First-principles data

compound	space group	case	method	remark	²⁹Si A-tensor principal component of least magnitude [MHz]	²⁹Si hyperfine parameter A_2 (principal values ordered by magnitude) [MHz]	²⁹Si principal hyperfine coupling constant of largest magnitude [MHz]
diamond cubic silicon	-	Ge_Si-V_Si complex, charge -1, spin 3/2, about C3v symmetry, nucleus: Si with 3 Si at 2.36 to 2.37 Å, with the most spin, mean of 3 alike	HSE	the ground state is unsure; the isotropic part lacks core polarization	-139	-139	-184
4H-silicon carbide	P6₃mc, hexagonal	Hᵢ-Hᵢ complex, 4H polytype, charge -1, spin 1/2, about C1 symmetry, nucleus: Si with 4 C at 1.89 to 1.90 Å and 1 H at 1.90 Å, 1.9 Å from the atom with the most spin	HSE	this charge is never the stable one; the isotropic part lacks core polarization	-41.1	-43.5	-44.8